Calculated properties

compound & symmetry & system & functional & remark & E$_{b}$ (positive if bound) [eV] \\
\hline
Mo & Im$\bar{3}$m, #229 & Al_Mo-B_i pair, 108-site supercell, pair separation 4.77 Å, 1 common host neighbor, B coordinated by 6 Mo & DFT-r2SCAN & not checked against measurements; too high if a lone guest has a lower form; the interaction reaches far, so further shells and periodic images may matter & 0.364 \\